DFT results

At the r2SCAN+rVV10 level, the reaction Ru(EtCp)2 → C14H17Ru* + H* (by C-H scission, with the H going to the surface's O; Ru(EtCp)2 = bis(ethylcyclopentadienyl)ruthenium) at a full inhibitor layer of aniline (bound by aniline → C6H6N* + ½ H2; 4.0 per nm²), less one molecule per cell, on O-precovered Ru(0001) (θ = 0.25 ML, hcp hollows, 2×2 structure) (in-plane cell area 1.76 nm²) (remark: an unconfirmed saddle) shows a Bader charge of the reacting Ru atom at the transition state of 0.15 e, a Bader charge of the reacting O atom at the transition state of -0.96 e, a Bader charge of the reacting C atom at the transition state of -0.22 e and a Bader charge of the reacting H atom at the transition state of 0.08 e.